First-principles data

Compound	Space group	Functional	ε2^inter(0.5 eV)	ε2^inter(0.75 eV)	ε2^inter(1 eV)	ε2^inter(1.25 eV)	ε2^inter(1.5 eV)	ε2^inter(2 eV)
Cu2InGeTe4	I-42m	r²SCAN+rVV10	0.19	4.7	11	9.0	5.8	7.2